bixbyite In2O3 (Ia-3), Mo on In's site next to interstitial F, charge 0, spin 1, on the In site with 6 O at a mean 2.19 Å, about C1 symmetry, nucleus: In with 6 O at 2.11 to 2.21 Å, 3.41 Å from the atom with the most spin by r2SCAN on HSE06 geometries -> CQ(¹¹⁵In) 178 MHz, site spin magnetisation (Voronoi-cell integration) 0.007 electrons